First-principles data

Task: estimate the r²SCAN result for PtIrZr2 in Amm2.
Answer: Im ε_inter at ħω = 0.5 eV 69, Im ε_inter at ħω = 0.75 eV 41, Im ε_inter at ħω = 1 eV 37, Im ε_inter at ħω = 1.25 eV 27, Im ε_inter at ħω = 1.5 eV 20 and Im ε_inter at ħω = 2 eV 19

Q: What does r2SCAN+U give for Tl2MgCr3F12 in R-3m?
A: The minimum chromium–fluorine bond distance d_min is 1.92 Å, the minimum magnesium–fluorine bond distance d_min is 1.97 Å and the minimum thallium–fluorine bond distance d_min is 2.87 Å.

Task: estimate the r²SCAN result for Pd5MgCaP2 in P4/mmm.
Answer: electron occupation of the 4d subshell per palladium atom 9.4, palladium 4d band centre (filled states only, Fermi level at zero) -3.18 eV, electron occupation of the 3p subshell per phosphorus atom 3.8 and phosphorus 3p band centre (filled states only, Fermi level at zero) -4.67 eV

Task: estimate the r²SCAN result for Zn9Cu2Ca3 in Immm.
Answer: N_3d(EF) of Ca in states/(eV·Ca atom) 0.52, N_3d(EF) of Cu in states/(eV·Cu atom) 0.075 and N_3d(EF) of Zn in states/(eV·Zn atom) 0.006

Task: estimate the r²SCAN result for CrB-type strontium monosilicide in Cmcm.
Answer: reflectance (λ = 450 nm) 37 %, reflectance (λ = 550 nm) 41 %, reflectance (λ = 633 nm) 35 % and reflectance (λ = 650 nm) 34 %

Task: estimate the r²SCAN result for Ti7MgLa10O30 in P3.
Answer: VB1–VB2 splitting 0.02 eV

Task: estimate the r²SCAN result for YbCrMnP2 in I-4m2.
Answer: Im ε_inter at ħω = 3 eV 14 and Im ε_inter at ħω = 5 eV 8.3

Q: What does HSE06 give for C10H10Cl2N6O2Zn in P21/m?
A: The calculated bandgap is 3.83 eV.

Task: estimate the r²SCAN result for HfGa2Al3 in P-4m2.
Answer: electron occupation of the 5d subshell per hafnium atom 3.5, hafnium 5d band centre (filled states only, Fermi level at zero) -2.60 eV, electron occupation of the 4s subshell per gallium atom 1.1, gallium 4s band centre (filled states only, Fermi level at zero) -6.54 eV, electron occupation of the 4p subshell per gallium atom 2.2 and gallium 4p band centre (filled states only, Fermi level at zero) -3.28 eV

Q: What does r2SCAN+rVV10 give for Cs2SrEuSb2 in P-4m2?
A: The ΔEf is -0.98 eV/atom.

Q: What does r²SCAN give for Nb4V2C3As3 in C2/c?
A: The magnetic moment is 0.00 Bohr magnetons per atom.

Task: estimate the HSE06 result for C24H10N2Na2O18Zn4 in C2/m.
Answer: calculated direct band gap 4.44 eV and calculated band gap in the presence of spin-orbit coupling 4.38 eV

Task: estimate the r²SCAN result for V4CuAlC2 in P-6m2.
Answer: Im ε_inter at ħω = 0.5 eV 59, Im ε_inter at ħω = 0.75 eV 70, Im ε_inter at ħω = 1 eV 38, Im ε_inter at ħω = 1.25 eV 32, Im ε_inter at ħω = 1.5 eV 24 and Im ε_inter at ħω = 2 eV 16

Q: What does r2SCAN+rVV10 shifted to the HSE06 gap give for C24H30Ho2O18P6 in P-1?
A: The 589 nm refractive index for polarization 28° off the c-axis is 1.62, the refractive index at 589 nm in a direction 54° from the b axis is 1.72 and the RI at 589 nm (other vibration direction at 54° to the b-axis) is 1.83.

Q: What does HSE06 give for SmPmLi2Se4 in P2/m (remark: 4f levels left out)?
A: The calculated bandgap is 2.16 eV.

Q: What does r²SCAN give for Mg3AlSn2 in Cmmm?
A: The worst-axis resistivity scaling figure of merit ρ0 × λ is 10.8 ×10⁻¹⁶ Ω m².

Q: What does r2SCAN+rVV10 give for C32H30O8S2 in P-1?
A: The sulfur electric field gradient (Vzz) is -27.2 ×10²¹ V/m², the S-site field-gradient asymmetry parameter is 0.62, the absolute value of the nuclear quadrupole coupling constant of sulfur is 45.6 MHz and the highest S NQR frequency is 24.2 MHz.

Q: What does r²SCAN give for palladium diphosphide in Pa-3?
A: The VB1–VB2 splitting is 0.62 eV.

Task: estimate the r2SCAN+rVV10 result for BiLa4AsSe2 in P2/m.
Answer: mean Bader basin volume V_Bader of La 23.9 Å^3, mean Bader basin volume V_Bader of Bi 42.9 Å^3, mean Bader basin volume V_Bader of As 36.4 Å^3 and mean Bader basin volume V_Bader of Se 34.6 Å^3

Q: What does r²SCAN give for PtLa3Si3 in Imm2?
A: The magnetic moment is 0.09 Bohr magnetons per atom.

Q: What does r2SCAN+rVV10 give for Li2CeSnBr8 in P-1?
A: The convex hull distance ΔE_hull is 94 meV per atom, the E_coh per atom is 3.39 eV/atom, the density ρ is 4.07 g/cm³ and the formation enthalpy with spin-orbit coupling is -1.479 eV/atom.

Q: What does r2SCAN+rVV10 give for C8H16Au2N8Pt in P-1?
A: The VB1–VB2 splitting is 1.80 eV.

Task: estimate the r2SCAN+U result for FeBa2As2O6 in C2/m.
Answer: hole effective mass along the b axis 5.5 m₀

Q: What does r2SCAN+rVV10 give for La2YP2 in P4/mbm?
A: The elastic modulus c11 is 127 GPa, the elastic modulus c12 is 57.5 GPa, the elastic modulus c13 is 43.1 GPa, the elastic modulus c33 is 129 GPa, the elastic modulus c44 is 45.2 GPa and the elastic modulus c66 is 44.1 GPa.